DFT results

## CuAu-I ordered GaInAs₂, Ga-site Sb, spin magnetic moments of 0 and 1 μB in charge states +2 and +1, respectively
HISS results
remark: such barriers missed their lab check, and real ones can be far lower
classical barrier to electron trapping by the defect in charge state +2, from configuration-coordinate curves: 0.00 eV
Marcus-theory energy barrier to electron capture, initial charge +2: 0.00 eV
classical barrier to hole trapping by the defect in charge state +1, from configuration-coordinate curves: 0.25 eV
E_b (Marcus), hole capture, q = +1: 0.29 eV

## Zn₃MgSe₄ in P4̄3m, Se-site Te, ordered alloy, under the most favorable growth conditions for the defect, Δμ_Te = 0 eV and Δμ_Se = -0.56 eV relative to the elemental phases
r²SCAN with HSE06 band edges results
remark: the defect may not keep this charge in a larger cell; not checked against measurements
energy of formation for net charge +1 with the electron chemical potential at the VBM: 0.59 eV